* monoclinic Lu₂TiO₅ (P2₁/m, no. 11): r2SCAN meta-GGA lattice parameter a 4.000 Å, b 10.31 Å, c-axis length 5.737 Å
* 2H-YCuO₂ (P6₃/mmc, no. 194), Li_Cu, 1/8 substitution: r2SCAN meta-GGA substitutional energy -1.97 eV